Simulation summary

At the HSE06 + spin-orbit coupling level, conduction electrons in Sb$_2$TeSe$_2$ [R3m] shows a Seebeck coefficient at 900 K (doping 1e+18 per cm³) of -2 μV/K.

At the r2SCAN + spin-orbit coupling level, valence-band holes in Nb$_2$PdS$_5$ [C2/m] (remark: The undoped crystal's own electrons and holes change the coefficient by 10 μV/K or more up to 10²¹ per cm³ at 300 K, up to 10²¹ at 600 K and up to 10²¹ at 900 K, and the second set's often at heavier doping and lower temperature too. Those values, of which some even have their sign reversed, hang on the overlap, and on giving electrons and holes the same relaxation time. r2SCAN can close a real gap) shows a Seebeck coefficient at 900 K (doping 1e+21 per cm³) of 8 μV/K.

According to r2SCAN + spin-orbit coupling, holes in SiC [P3m1] has a Seebeck coefficient at 900 K (doping 1e+19 per cm³) of 544 μV/K and a Seebeck coefficient at 900 K (doping 1e+20 per cm³) of 347 μV/K.

At the r2SCAN + spin-orbit coupling level, conduction electrons in Ge$_3$As$_2$Te$_6$ [R3m] (remark: The undoped crystal's own electrons and holes change the coefficient by 10 μV/K or more up to 10²⁰ per cm³ at 300 K, up to 10²⁰ at 600 K and up to 10²¹ at 900 K, and the second set's often at heavier doping and lower temperature too. Those values, of which some even have their sign reversed, hang on the overlap, and on giving electrons and holes the same relaxation time. r2SCAN can close a real gap. HSE06 gives these bands no gap) shows a Seebeck coefficient at 900 K (doping 1e+20 per cm³) of 8 μV/K and a Seebeck coefficient at 900 K (doping 1e+21 per cm³) of -61 μV/K.

At the r2SCAN + spin-orbit coupling level, valence-band holes in Bi$_2$TeS$_2$ [R3m] (remark: The undoped crystal's own electrons and holes change the coefficient by 10 μV/K or more up to 10¹⁸ per cm³ at 300 K, up to 10¹⁹ at 600 K and up to 10²⁰ at 900 K, and the second set's often at heavier doping and lower temperature too. Those values, of which some even have their sign reversed, hang on the gap, and on giving electrons and holes the same relaxation time. r2SCAN usually makes a gap too narrow. HSE06 gives these bands a gap of 0.31 eV) shows a Seebeck coefficient at 900 K (doping 1e+19 per cm³) of 32 μV/K.

At the HSE06 + spin-orbit coupling level, valence-band holes in V$_2$MoO$_8$ [C2/m] shows a Seebeck coefficient at 900 K (doping 1e+18 per cm³) of -303 μV/K, a Seebeck coefficient at 900 K (doping 1e+19 per cm³) of 419 μV/K, a Seebeck coefficient at 900 K (doping 1e+20 per cm³) of 423 μV/K and a Seebeck coefficient at 900 K (doping 1e+21 per cm³) of 229 μV/K.

At the r2SCAN + spin-orbit coupling level, electrons in La3Si3Cl2 [C2/m] (remark: The undoped crystal's own electrons and holes change the coefficient by 10 μV/K or more up to 10²¹ per cm³ at 300 K, up to 10²¹ at 600 K and up to 10²¹ at 900 K, and the second set's often at heavier doping and lower temperature too. Those values hang on the overlap, and on giving electrons and holes the same relaxation time. r2SCAN can close a real gap. HSE06 gives these bands no gap) shows a Seebeck coefficient at 900 K (doping 1e+18 per cm³) of -26 μV/K, a Seebeck coefficient at 900 K (doping 1e+19 per cm³) of -26 μV/K and a Seebeck coefficient at 900 K (doping 1e+20 per cm³) of -26 μV/K.

At the r2SCAN + spin-orbit coupling level, conduction electrons in ordered HgTe$_{0.8}$S$_{0.2}$ [R3m] (remark: The undoped crystal's own electrons and holes change the coefficient by 10 μV/K or more up to 10¹⁹ per cm³ at 300 K, up to 10²⁰ at 600 K and up to 10²⁰ at 900 K, and the second set's often at heavier doping and lower temperature too. Those values hang on the gap, and on giving electrons and holes the same relaxation time. r2SCAN usually makes a gap too narrow) shows a Seebeck coefficient at 900 K (doping 1e+18 per cm³) of -5 μV/K.

At the r2SCAN + spin-orbit coupling level, valence-band holes in Sb$_4$SiTe$_7$ [P-3m1] (remark: The undoped crystal's own electrons and holes change the coefficient by 10 μV/K or more up to 10¹⁸ per cm³ at 300 K, up to 10¹⁹ at 600 K and up to 10²⁰ at 900 K, and the second set's often at heavier doping and lower temperature too. Those values hang on the gap, and on giving electrons and holes the same relaxation time. r2SCAN usually makes a gap too narrow. HSE06 gives these bands a gap of 0.08 eV) shows a Seebeck coefficient at 900 K (doping 1e+19 per cm³) of 80 μV/K.

According to r2SCAN + spin-orbit coupling, electrons in TiSe5 [Cmcm] (remark: The undoped crystal's own electrons and holes change the coefficient by 10 μV/K or more up to 10¹⁹ per cm³ at 300 K, up to 10²⁰ at 600 K and up to 10²⁰ at 900 K, and the second set's often at heavier doping and lower temperature too. Those values hang on the gap, and on giving electrons and holes the same relaxation time. r2SCAN usually makes a gap too narrow) has a Seebeck coefficient at 900 K (doping 1e+18 per cm³) of -3 μV/K.

At the HSE06 + spin-orbit coupling level, valence-band holes in AsTeSe$_3$ [P2$_1$/m] shows a Seebeck coefficient at 900 K (doping 1e+18 per cm³) of 6 μV/K and a Seebeck coefficient at 900 K (doping 1e+20 per cm³) of 5 μV/K.

According to r2SCAN + spin-orbit coupling, electrons in MgZn4S5 [P3m1] has a Seebeck coefficient at 900 K (doping 1e+18 per cm³) of -436 μV/K, a Seebeck coefficient at 900 K (doping 1e+19 per cm³) of -244 μV/K and a Seebeck coefficient at 900 K (doping 1e+20 per cm³) of -95 μV/K.

According to HSE06 + spin-orbit coupling, valence-band holes in Bi$_2$Se$_2$S [R-3m] has a Seebeck coefficient at 900 K (doping 1e+18 per cm³) of -29 μV/K.

According to r2SCAN + spin-orbit coupling, valence-band holes in WGe$_2$ [Pnma] (remark: The undoped crystal's own electrons and holes change the coefficient by 10 μV/K or more up to 10²¹ per cm³ at 300 K, up to 10²¹ at 600 K and up to 10²¹ at 900 K, and the second set's often at heavier doping and lower temperature too. Those values hang on the overlap, and on giving electrons and holes the same relaxation time. HSE06 gives these bands no gap) has a Seebeck coefficient at 900 K (doping 1e+18 per cm³) of 5 μV/K.

At the HSE06 + spin-orbit coupling level, valence-band holes in Ge$_5$As$_2$Te$_8$ [P-3m1] shows a Seebeck coefficient at 900 K (doping 1e+18 per cm³) of 115 μV/K, a Seebeck coefficient at 900 K (doping 1e+19 per cm³) of 152 μV/K and a Seebeck coefficient at 900 K (doping 1e+20 per cm³) of 213 μV/K.

At the HSE06 + spin-orbit coupling level, holes in ZnInON [Pmc21] shows a Seebeck coefficient at 900 K (doping 1e+18 per cm³) of 720 μV/K, a Seebeck coefficient at 900 K (doping 1e+19 per cm³) of 566 μV/K, a Seebeck coefficient at 900 K (doping 1e+20 per cm³) of 370 μV/K and a Seebeck coefficient at 900 K (doping 1e+21 per cm³) of 186 μV/K.

At the HSE06 + spin-orbit coupling level, valence-band holes in PdSO$_3$ [P2$_1$/m] shows a Seebeck coefficient at 900 K (doping 1e+18 per cm³) of 748 μV/K, a Seebeck coefficient at 900 K (doping 1e+19 per cm³) of 550 μV/K, a Seebeck coefficient at 900 K (doping 1e+20 per cm³) of 353 μV/K and a Seebeck coefficient at 900 K (doping 1e+21 per cm³) of 169 μV/K.

At the HSE06 + spin-orbit coupling level, electrons in Y2(SO4)3 [R-3c] (remark: The electrons are so heavy that they may hop rather than move in bands, which the calculation assumes) shows a Seebeck coefficient at 900 K (doping 1e+18 per cm³) of -852 μV/K, a Seebeck coefficient at 900 K (doping 1e+19 per cm³) of -653 μV/K, a Seebeck coefficient at 900 K (doping 1e+20 per cm³) of -456 μV/K and a Seebeck coefficient at 900 K (doping 1e+21 per cm³) of -264 μV/K.

At the r2SCAN + spin-orbit coupling level, conduction electrons in Ca$_5$Ga$_2$Sb$_6$ [Pbam] (remark: The undoped crystal's own electrons and holes change the coefficient by 10 μV/K or more up to 10¹⁹ per cm³ at 300 K, up to 10²⁰ at 600 K and up to 10²⁰ at 900 K, and the second set's often at heavier doping and lower temperature too. Those values hang on the gap, and on giving electrons and holes the same relaxation time. r2SCAN usually makes a gap too narrow. HSE06 gives these bands a gap of 0.30 eV) shows a Seebeck coefficient at 900 K (doping 1e+21 per cm³) of -38 μV/K.

At the HSE06 + spin-orbit coupling level, conduction electrons in LaHBr$_2$ [P6$_3$/mmc] shows a Seebeck coefficient at 900 K (doping 1e+18 per cm³) of -750 μV/K, a Seebeck coefficient at 900 K (doping 1e+19 per cm³) of -552 μV/K, a Seebeck coefficient at 900 K (doping 1e+20 per cm³) of -360 μV/K and a Seebeck coefficient at 900 K (doping 1e+21 per cm³) of -203 μV/K.

At the HSE06 + spin-orbit coupling level, holes in Bi3AsS6 [P21/m] shows a Seebeck coefficient at 900 K (doping 1e+18 per cm³) of 39 μV/K.

According to HSE06 + spin-orbit coupling, valence-band holes in ordered In$_{0.5}$Ga$_{2.5}$As$_2$ [R3m] has a Seebeck coefficient at 900 K (doping 1e+20 per cm³) of 0 μV/K.

According to HSE06 + spin-orbit coupling, conduction electrons in ZnS [P3m1] has a Seebeck coefficient at 900 K (doping 1e+18 per cm³) of -431 μV/K, a Seebeck coefficient at 900 K (doping 1e+19 per cm³) of -239 μV/K and a Seebeck coefficient at 900 K (doping 1e+20 per cm³) of -88 μV/K.

According to HSE06 + spin-orbit coupling, conduction electrons in Bi$_2$Ge$_3$Te$_6$ [R3m] has a Seebeck coefficient at 900 K (doping 1e+19 per cm³) of -25 μV/K.